## CdAl$_{3}$Sb$_{4}$ (space group I-42m), (100) face
r²SCAN results
specific surface energy: 0.46 J/m²

## Li$_{6}$Cu$_{2}$ZnGe$_{3}$ (space group Imm2), (100) face
r2SCAN+rVV10 results
specific surface energy: 1.09 J/m²

## Rb$_{2}$GeBr$_{6}$ (space group Fm-3m), (110) face
r2SCAN+rVV10 results
specific surface energy: 0.21 J/m²

## Sc$_{3}$TaS$_{7}$ (space group R-3), (11-20) face
r²SCAN results
specific surface energy: 0.50 J/m²